We ran PBEsol on HSE06 geometries on a N-on-Ga antisite defect in hexagonal gallium nitride (charge -2, spin 1, about C1 symmetry, nucleus: Ga with 4 N at 1.91 to 1.94 Å, 2.72 Å from the atom with the most spin) (remark: the state is in doubt; the ground state is unsure; the isotropic part lacks core polarization) and found that its A_iso(⁶⁹Ga) is 161 MHz and its anisotropic part (A∥ − a_iso)/2 of the ⁶⁹Ga hyperfine interaction is 10.9 MHz.